Calculated properties

monoclinic CaAgGe₂ (010) surface in P2₁/m, no. 11, 4.2 Å film by HSE06 => vacuum work function 4.1 eV
trigonal ordered Hf₁.₅Ti₀.₅BiP (112̄0) surface in P3m1, no. 156, 5.6 Å film by GAM => vacuum work function 4.1 eV